r2SCAN meta-GGA run on ordered Hf0.5Zr0.5O2 (Pc, monoclinic), strontium–titanium defect pair (Sr(Hf)–Ti(Hf)), an ordered alloy (remark: the host may rearrange around Sr_Hf–Ti_Hf(0)) finished: ε(0/2−) − E_v = 0.55 eV